DFT results

According to the study of adsorption in BEEF-vdW (on RPBE's structures), the (001) surface of Ti3Tc2Ag in P4/mmm has a σ_BEEF-vdW(ΔE_ads(O)) of 0.29 eV, a BEEF-vdW ensemble spread in ΔE_ads(OOH) of 0.32 eV and a Bayesian error estimate (BEEF-vdW) for the difference in oxygen and OOH adsorption energies of 0.18 eV.

According to r2SCAN, Ca2ZnIrO6 in P21/c has an enthalpy of formation of -2.02 eV atom⁻¹.